Task: estimate the hybrid DFT (HSE06) result for V_O with added H near the a-Al2O3/a-SiO2 interface (0.6 Å into the amorphous Al2O3 from interface 1) (remark: one site in one model; shallow levels aren't counted; the passivant doesn't stay bonded at the defect; includes a wider rearrangement of the stack; its depth differs with its charge).
Answer: thermodynamically stable charge state with E_F at the valence band maximum of amorphous Al2O3 3 e and thermodynamically stable charge state for E_F at the a-Al2O3 CBM -1 e